Calculated properties

Calculations on a substitutional Ta impurity at the Sr site in double perovskite strontium aluminum niobate (1 out of 8) with HSE (remark: doubtful: the result may have an error that comes from the set-up or the analysis) yield a mean distance from the doped site to its 12 nearest neighbours of 2.626 Å.
With r²SCAN, we obtain for a substitutional Au impurity at the Co site (next to 6 Co, 2 Pd and 4 Pt) in tetragonal PdPt2Co5 (I4/mmm) (1 out of 20) a mean distance from the doped site to its 12 nearest neighbours of 2.720 Å.